Calculated properties

bare Ta(110), surface Ta atom (bonded to H and 10 Ta, and to C of the adsorbate; 0.1 Å above the adsorbate-free surface's top heavy atom; one of 5 alike) beside reacted AlMe3 (split into C2H5Al (on Ta), H (on Ta) and CH3 (on Ta)), coverage 0.81 per nm²
functional: RPBE ΔSCF on r2SCAN+rVV10 geometries
remark: its lab check passed, but had no case like this; other products may be lower
Ta 4f7/2 core-level binding energy (CLBE, Fermi-level reference, aligned to one measured peak): 22.00 eV
Ta 4f7/2 chemical shift referenced to the substrate's own Ta 4f7/2 line: 0.43 eV

structurally distorted (100)-oriented cubic TaN with a bare surface, surface Ta atom (bonded to 5 N, and to O of the adsorbate; 0.4 Å below the adsorbate-free surface's top heavy atom) beside intact adsorbed acetone, coverage 0.65 per nm²
functional: PBEsol ΔSCF on r2SCAN+rVV10 geometries
remark: its lab check passed, but had no case like this; the thin slab distorts; the surface is metastable, as it has a lower form; the slab is probably too thin, so it may be 0.4 eV off; its calibration, in a metal, may not carry over
Ta 4f7/2 core-level binding energy (CLBE, Fermi-level reference, aligned to one measured peak): 23.98 eV